Calculated properties

| compound | system | theory | average binding energy per adsorbate at 10.8 per nm², with negative meaning bound [eV] |
|---|---|---|---|
| an adlayer of CH3 on Mo(321) | 1.11 nm² cell | optB88-vdW//rev-vdW-DF2 | -2.07 |